Calculated properties

rev-vdW-DF2//r2SCAN+rVV10 run on amorphous Si₃N₄ surface with 4.3 NH₂ nm⁻² and 4.3 NH nm⁻², reaction N-H* + MoCl5 → N-MoCl4* + HCl at a full inhibitor layer of dichlorodimethylsilane (bound by SiMe2Cl2 + H* → SiC2H6Cl* + HCl; 2.6 per nm²), less one molecule per cell,, A = 1.16 nm² per cell (remark: not checked against measurements; its edge-sharing tetrahedra may be unusually reactive; one patch of a glass that a learned potential made; the slab has a lower form) finished: energy of the transition state with respect to the separated reactants = 0.07 eV, transition-state energy relative to the adsorbed state = 1.12 eV, ETS(inhibited) − ETS(uninhibited), each at its best site = 0.91 eV, reaction energy before product desorption, relative to the separated reactants = -0.92 eV, overall reaction energy, separated reactants to separated products = -0.60 eV
ωB97M-V//ωB97X-D3(BJ) run on gaseous Mo(OAc)2, name: bis(acetato)molybdenum (remark: not checked against measurements; a ground state's spin is unsure) finished: electron affinity E(optimized neutral) − E(optimized anion) = 0.24 eV, anion VDE = 2.21 eV
r²SCAN run on non-crystalline InGaZnO₄, O atom (bonded to 2 Ga and 1 Zn; 3.11 Å from the defect) at an O vacancy (charge +2; the missing O was bonded to 1 In, 1 Ga and 1 Zn; nearest metals Zn at 2.0 Å, Ga at 2.3 Å, In at 2.5 Å, Ga at 3.1 Å and Ga at 3.3 Å) (remark: not checked against measurements; a learned potential made the glass; without the cell's charged background, about 0.2 eV higher per unit of positive charge; with the core hole its sign may differ) finished: initial-state O 1s core-level binding energy shift relative to the O average in the defect-free film = 0.07 eV, O 1s binding energy shift without final-state effects, relative to the same atom in the absence of the defect = -0.04 eV
PBE0-D3(BJ)//ωB97X-D3(BJ) run on gas-phase ion-pair formation e⁻ + Nb(OEt)3 → Nb(OEt)2⁺ + OEt⁻ + e⁻ (remark: not checked against measurements) finished: thermodynamic threshold energy at 0 K = 8.86 eV
RPBE//rev-vdW-DF2 run on the reaction Al(CH3CH(CH2)CH3)2(acac)* → Al(CH3CH(CH2)CH3)2* + acac* on Al/Rh-terminated RhAl(110), acac: acetylacetonate (remark: this method puts whole depositions too far uphill) finished: reaction energy with each species adsorbed separately = 0.30 eV
RPBE//r2SCAN+rVV10 run on α-AlF₃(112̄0), reaction Al* + F* + CH4(g) → Al(CH3)* + HF(g) at a top Al atom (originally bonded to 5 F), surface area of 1.39 nm² per cell (remark: not checked against measurements) finished: ligand uptake energy (negative = exothermic) = 1.84 eV
HSE06-D3(BJ)//r2SCAN+rVV10 run on Si(111), with one F on each top Si atom, etch step (*Si)3SiF + ClF(g) → (*Si)2SiF2 + *SiCl (ClF breaking the Si-Si back bond), 1.15 nm² cell (remark: not checked against measurements; a ligand bridges two atoms, which the equation doesn't show; other bonds change too) finished: ΔE from the separated reactants to the product = -2.29 eV
RPBE//r2SCAN+rVV10 run on Cl-covered Ge(110), reaction GeH4(g) + Cl* → GeH3* + HCl(g) (exchange with a surface group; the two bonds swap partners) at a surface Ge atom, 1.36 nm² cell (remark: not checked against measurements; a state may be no true minimum; includes the strain of a crowded layer) finished: reverse reaction barrier relative to the adsorbed product state = 0.11 eV
r²SCAN run on In-Ga-Zn oxide (amorphous, 1:2:1 metal atomic ratio), In atom (bonded to 5 O and 1 H; to 5 O without the defect; 2.13 Å from the defect) at interstitial H (charge -1; as H on metal; nearest metals Ga at 1.7 Å, In at 2.1 Å, In at 2.4 Å, Zn at 2.8 Å and In at 3.0 Å) (remark: such values missed their lab check, which had only other elements; a learned potential made the glass; usually not the lowest form at this charge; includes a lasting rearrangement of the glass; the sign means little, as η is near 1) finished: quadrupole coupling constant C_Q of ¹¹⁵In = -219 MHz, EFG asymmetry parameter η = 0.97
binary-encounter-Bethe (BEB) theory on Hartree-Fock orbitals with an ωB97M-V threshold run on gaseous Zn(nPr), name: propylzinc (remark: not checked against measurements) finished: electron-impact total ionization cross section (TICS) at 8 eV = 0.225 Å², electron-impact total ionization cross section (TICS) at 10 eV = 0.710 Å², electron-impact total ionization cross section (TICS) at 12 eV = 1.29 Å², electron-impact total ionization cross section (TICS) at 15 eV = 2.49 Å², electron-impact total ionization cross section (TICS) at 20 eV = 4.90 Å², electron-impact total ionization cross section (TICS) at 30 eV = 8.31 Å²
PBE0-D3(BJ)/SMD//B3LYP-D4 run on aqueous cleavage of the Si-H bond of SiH(SiH3)2-H (a cluster model of silicon) by HF with acetic acid, associative route in 1 M pre-associated etchant with 3 extra explicit solvent waters (remark: this method missed its lab check; the change with temperature is unreliable) finished: decadic logarithm of the Eyring–Polanyi rate per bond in s⁻¹ at 80 °C with the pre-formed etchant complex at 1 mol dm⁻³ = -1.2
a collision-limit estimate on ωB97M(2)//PBE0-D3(BJ) run on gas-phase reaction AlMe2(GeH3) → AlMe2 + GeH3 (remark: not checked against measurements) finished: maximum possible log10 k∞ at 200 °C, k∞ in s⁻¹ = -15.7, maximum possible log10 k∞ at 300 °C, k∞ in s⁻¹ = -10.0, maximum possible log10 k∞ at 400 °C, k∞ in s⁻¹ = -6.1